crystal & symmetry & method & formation enthalpy [eV per atom] \\
\hline
orthorhombic Cd$_4$AsSe$_2$I & Ama2, #40 & MACE-MPA-0+D3(BJ) (machine-learned potential) & -0.4 \\